SrTcF6 (R-3)
functional: DFT-r2SCAN
cell volume per atom: 13 Å³/atom

La-Ru-Ag-Zn compound La2RuAgZn (P2_1/m)
functional: DFT-r2SCAN
worst-axis ρ0λ: 27.3 ×10⁻¹⁶ Ω m²